PBEsol run on CaPdSn₂ [Cmcm, #63] finished: formation enthalpy = -0.72 eV per atom